DFT results

zinc oxide, (Va_O–Va_O) defect complex, charge +2, atom: Zn with 2 O at 1.95 to 1.96 Å and 3 Zn at 2.63 to 2.74 Å, 1.5 Å from the defect by r²SCAN ΔSCF (remark: such values missed their lab check, which had only other elements) => E_B(Zn 2p) − E_B(Zn 2p, perfect crystal) 1.82 eV, initial-state contribution to the Zn 2p core-level shift relative to the perfect crystal 2.68 eV, screening contribution to the Zn 2p binding-energy shift with respect to the pristine crystal -0.86 eV
a-InGaZnO₄ (cooling rate 270 K/ps), metal atom (of those within 4 Å) whose 1s level changes most at an O vacancy (charge +2) by HSE06 ΔSCF on r²SCAN geometries (remark: not checked against measurements; a learned potential made the glass; without the cell's charged background, about 0.2 eV higher per unit of positive charge; most sites include a lasting rearrangement of the glass) => mean Zn 2p core-level binding-energy shift over the 5 sites bonded to 3 O (relative to the Zn mean in the defect-free film) 0.61 eV, mean Zn 2p core-level binding-energy shift over the 6 sites bonded to 4 O (relative to the Zn mean in the defect-free film) 0.43 eV
amorphous 1:1:2 indium-gallium-zinc oxide, Zn atom (neighbours O at 1.91, 1.92 and 2.00 Å; H at 1.69 Å; nearest metal In at 3.02 Å; 1.69 Å from the defect) at an O vacancy holding two H (charge 0; as two H on metals; the missing O was bonded to 3 In and 1 Zn; nearest metals In at 2.1 Å, Zn at 2.3 Å, In at 2.5 Å, In at 2.6 Å and Zn at 3.4 Å) by LAK ΔSCF on r²SCAN geometries (remark: not checked against measurements; a learned potential made the glass; includes a lasting rearrangement of the glass) => E_B(Zn 2p) − ⟨E_B(Zn 2p, defect-free film)⟩ 0.44 eV
amorphous In-Ga-Zn oxide (In:Ga:Zn = 2:2:1), Zn atom (neighbours O at 1.91, 1.94, 1.99 and 2.02 Å; nearest metal In at 3.08 Å), defect-free, quenched sample 3 by LAK ΔSCF on r²SCAN geometries (remark: not checked against measurements; a learned potential made the glass) => E_B(Zn 2p) − ⟨E_B(Zn 2p, defect-free film)⟩ 0.18 eV
a-InZnO (In:Zn = 1:3), Zn atom (neighbours O at 1.93, 1.94 and 2.04 Å; H at 1.59 Å; nearest metal Zn at 2.64 Å; 1.59 Å from the defect) at an O vacancy holding two H (charge 0; as two H on metals; the missing O was bonded to 2 In and 2 Zn; nearest metals Zn at 1.9 Å, Zn at 2.3 Å, In at 2.4 Å, In at 2.6 Å and Zn at 2.7 Å) by LAK ΔSCF on r²SCAN geometries (remark: not checked against measurements; a learned potential made the glass; includes a lasting rearrangement of the glass) => E_B(Zn 2p) − ⟨E_B(Zn 2p, defect-free film)⟩ 0.11 eV
a-InZnO (In:Zn = 1:5), Zn atom (neighbours O at 1.93, 1.94, 2.04 and 2.10 Å; nearest metal Zn at 2.79 Å), defect-free, quenched sample 2 by HSE06 ΔSCF on r²SCAN geometries (remark: not checked against measurements; a learned potential made the glass) => E_B(Zn 2p) − ⟨E_B(Zn 2p, defect-free film)⟩ 0.03 eV
amorphous 2:3:1 indium-gallium-zinc oxide, Zn atom (neighbours O at 1.93, 1.96, 1.99 and 2.05 Å; nearest metal Ga at 2.98 Å), defect-free, quenched sample 2 by HSE06 ΔSCF on r²SCAN geometries (remark: not checked against measurements; a learned potential made the glass) => E_B(Zn 2p) − ⟨E_B(Zn 2p, defect-free film)⟩ 0.16 eV
amorphous SiO₂ on an amorphous InGaZnO₄ substrate (structural model 2), Zn atom (bonded to 1 N at 1.93 Å and 3 O at 1.99 to 2.18 Å; bonded to the added N; 2.1 Å into the amorphous InGaZnO4 from the interface) at N on O's site with added H (charge 0; 0.6 Å into the amorphous InGaZnO4 from the interface) in a stack by PBEsol ΔSCF on HSE06 geometries (remark: atoms' shifts narrowly missed their lab check; one small model of the interface) => ΔBE(Zn 2p) vs. the interior mean of defect-free amorphous InGaZnO₄ 0.48 eV, ΔE_init(Zn 2p) relative to the mean binding energy inside defect-free a-InGaZnO₄ 0.49 eV, total minus initial-state Zn 2p BE shift, both measured from the mean line inside the amorphous InGaZnO₄ with the defect absent -0.01 eV
bilayer of a-Al₂O₃ on top of a-In₃GaZn₂O₈, Zn atom (bonded to 3 O at 1.94 to 2.00 Å and 1 In at 2.75 Å; 2.1 Å from the defect's centre; 1.5 Å into the amorphous In3GaZn2O8 from the interface) at an O vacancy with added 2 H (charge +2; 2.0 Å into the amorphous In3GaZn2O8 from the interface) in a stack by HSE06 ΔSCF (remark: atoms' shifts narrowly missed their lab check; one small model of the interface; includes a wider rearrangement of the stack; the passivant doesn't stay bonded at the defect) => defect-induced shift in the Zn 2p binding energy of the same atom 0.53 eV
amorphous In-Zn oxide (In:Zn = 1:1), nearest metal to an H on metal at interstitial H (charge -1) by LAK ΔSCF on r²SCAN geometries (remark: not checked against measurements; a learned potential made the glass; without the cell's charged background, about 0.2 eV higher per unit of positive charge; some sites may ionize in a larger cell; some sites include a lasting rearrangement of the glass; most sites probably have a lower form) => Zn 2p core-level shift (CLS) averaged over 10 Zn sites and referenced to the mean Zn binding energy in the defect-free film -0.04 eV, lowest Zn 2p chemical shift from the mean zinc binding energy in the defect-free film (10 sites where the atom is zinc) -0.49 eV, XPS binding-energy shift of Zn 2p from the zinc average in the defect-free film (highest value among 10 sites where the probed atom is Zn) 0.40 eV, mean core-level binding-energy shift ΔE_B of Zn 2p (7 sites bonded to 3 O and 1 H, zero at the Zn average of the defect-free film) 0.02 eV, mean core-level binding-energy shift ΔE_B of Zn 2p (3 sites bonded to 4 O and 1 H, zero at the Zn average of the defect-free film) -0.17 eV
amorphous In-Ga-Zn oxide (In:Ga:Zn = 5:1:6), Zn atom (with a share of the trapped electrons; neighbours O at 1.91, 2.12 and 2.13 Å; nearest metal Zn at 2.39 Å; 4.11 Å from the defect) at interstitial H (charge -1; as a hydroxyl; nearest metals Zn at 2.3 Å, Zn at 2.4 Å, Zn at 2.8 Å, Zn at 2.8 Å and In at 2.8 Å) by LAK ΔSCF on r²SCAN geometries (remark: not checked against measurements; a learned potential made the glass; it may ionize in a larger cell; metals trap two of the electrons, and in HSE06 such forms are almost never as stable as charge +1; includes a lasting rearrangement of the glass; without the cell's charged background, about 0.2 eV higher per unit of positive charge) => E_B(Zn 2p) − ⟨E_B(Zn 2p, defect-free film)⟩ 0.31 eV
amorphous 2:1:2 indium-gallium-zinc oxide, Zn atom (neighbours O at 1.89, 2.00, 2.01 and 2.13 Å; nearest metal Zn at 2.99 Å; 3.56 Å from the defect) at interstitial H (charge +1; as a hydroxyl; nearest metals Ga at 2.3 Å, Zn at 2.5 Å, In at 2.5 Å, Ga at 2.6 Å and Zn at 2.9 Å) by LAK ΔSCF on r²SCAN geometries (remark: not checked against measurements; a learned potential made the glass; without the cell's charged background, about 0.2 eV higher per unit of positive charge) => E_B(Zn 2p) − ⟨E_B(Zn 2p, defect-free film)⟩ 0.21 eV
amorphous 1:1:4 indium-gallium-zinc oxide, Zn atom (with a share of the trapped electrons; neighbours O at 2.01, 2.02 and 2.04 Å; nearest metal Zn at 2.55 Å; 1.87 Å from the defect) at an O vacancy (charge 0; the missing O was bonded to 4 Zn; nearest metals Zn at 1.7 Å, Zn at 1.9 Å, Zn at 1.9 Å, Zn at 3.0 Å and In at 3.4 Å) by HSE06 ΔSCF on r²SCAN geometries (remark: not checked against measurements; a learned potential made the glass) => E_B(Zn 2p) − ⟨E_B(Zn 2p, defect-free film)⟩ -0.20 eV
amorphous 2:1:3 indium-gallium-zinc oxide, Zn atom (neighbours O at 1.98, 2.01, 2.03 and 2.03 Å; nearest metal Zn at 2.90 Å; 1.84 Å from the defect) at an O vacancy (charge +2; the missing O was bonded to 1 In, 1 Ga and 2 Zn; nearest metals Zn at 1.8 Å, In at 2.1 Å, Zn at 2.5 Å, Ga at 2.7 Å and Zn at 3.1 Å) by LAK ΔSCF on r²SCAN geometries (remark: not checked against measurements; a learned potential made the glass; includes a lasting rearrangement of the glass; without the cell's charged background, about 0.2 eV higher per unit of positive charge) => E_B(Zn 2p) − ⟨E_B(Zn 2p, defect-free film)⟩ 0.92 eV